According to scalar-relativistic LDA, an isolated system of one neutral sulfur atom and one neutral lead atom (for the lowest-energy unrestricted determinant found) (remark: unlike r2SCAN's) has a net number of unpaired spins (0.45 Å apart) of 2.
At the r2SCAN on HSE06 geometries level, a silicon-for-nitrogen substitution in AlN (charge +2, spin 3/2, about C3v symmetry, nucleus: N with 4 Al at 1.84 to 1.90 Å, 3.39 Å from the atom with the most spin, mean of 3 alike) shows a quadrupole coupling eQVzz/h of ¹⁴N of 0.19 MHz and a net spin on the atom (in its Voronoi cell) of 0.044 electrons.
At the transition-state theory on optB88-vdW//r2SCAN+rVV10 level, the reaction O-H* + HfCp(NMe2)3 → O-Hf(C5H5)(NMe2)2* + HNMe2 (HfCp(NMe2)3 = (cyclopentadienyl)tris(dimethylamido)hafnium) on amorphous HfO2 with 6.7 OH per nm² (1.19 nm² cell, gas at 10 Pa) (remark: r2SCAN+rVV10 missed its lab check on sticking probabilities; a lower path may exist; includes a rearrangement of the surface; one patch of a glass that a learned potential made) shows a log10 of the net rate per site in s⁻¹, ignoring competing reactions (150 °C) of 4.1, a log10 of the net rate per site in s⁻¹, ignoring competing reactions (250 °C) of 4.1, a log10 of the net rate per site in s⁻¹, ignoring competing reactions (350 °C) of 4.0 and a log10 of the net rate per site in s⁻¹, ignoring competing reactions (450 °C) of 3.9.
At the optB88-vdW//r2SCAN+rVV10 level, the reaction O-[C3H9Si]* + HfCl4 → O-HfCl3* + [C3H9Si]Cl at a full inhibitor layer of (dimethylamino)trimethylsilane (bound by SiMe3(NMe2) + H* → SiC3H9* + C2H7N; 2.7 per nm²) on amorphous MoO3 slab with a surface OH density of 4.1 per nm², modeling the native oxide on molybdenum (1.46 nm² periodic slab model) (remark: not checked against measurements; an unconfirmed saddle; one patch of a glass that a learned potential made) shows a transition-state energy (relative to the separated reactants) of 0.44 eV and an activation barrier (from the adsorbed state) of 1.48 eV.
At the rev-vdW-DF2 level, AlH2(acac) adsorbed on Ir(111) (acac: acetylacetonate) (remark: this method missed its lab check; a bond is so stretched that an adsorbate may be little more than its pieces) shows an adsorption energy (negative if bound) of -3.81 eV and a formation energy (against Al(s), CH4(g), H2O(g) and H2(g)) of 0.43 eV.
At the HSE06 on r2SCAN geometries (VASP) level, Sc on C's site at the intrinsic stacking fault on (111) in C [Fd-3m] (charge -1, relative to its site in the bulk) (remark: not checked against measurements) shows a site energy (0.3 Å from the fault's middle, in hexagonal stacking) of -1.010 eV and a site energy (1.8 Å from the fault's middle, in hexagonal stacking) of 0.002 eV.
According to r2SCAN+rVV10, the etch step (*Si)2(*SiCl)Si• + HCl(g) → (*Si)2(*SiCl)SiCl + H(g) (the dangling bond taking Cl from HCl) on Si(100)-2×1 with the dangling bond of every dimer atom saturated by one Cl (lateral cell size: 1.18 nm²) (remark: its k-points omit Γ, so the gap may be too wide) has a highest occupied level of the slab (before the step, relative to vacuum) of -6.04 eV, a lowest unoccupied level of the slab (before the step, relative to vacuum) of -4.92 eV, a highest occupied level of the slab (after the step, with any gaseous product gone, relative to vacuum) of -6.21 eV and a lowest unoccupied level of the slab (after the step, with any gaseous product gone, relative to vacuum) of -4.70 eV.
At the r2SCAN-D4//ωB97X-D3(BJ) level, the InCl(PH3)⁺ + Cl + 2e⁻ channel in electron ionization of gaseous InCl2(PH3) (remark: not checked against measurements) shows a thermochemical threshold energy at 0 K of 10.45 eV.